Computed values

[r2SCAN meta-GGA] BaGa4O7 (Pmn21): r.m.s. amplitude of vibration of oxygen parallel to the a axis at 298 K = 0.100 Å, b-axis RMS displacement of O at 298 K = 0.119 Å, root-mean-square displacement of oxygen along the c axis at 298 K = 0.111 Å
[r2SCAN meta-GGA] tetragonal Bi2Ni4Zr3Sb2 (No. 121): root-mean-square displacement of zirconium along the c axis at 298 K = 0.067 Å, rms thermal displacement of Zr atoms normal to the c axis at 298 K = 0.065 Å, root-mean-square displacement of nickel along the c axis at 298 K = 0.073 Å, rms thermal displacement of Ni atoms normal to the c axis at 298 K = 0.073 Å, root-mean-square displacement of bismuth along the c axis at 298 K = 0.063 Å, rms thermal displacement of Bi atoms normal to the c axis at 298 K = 0.080 Å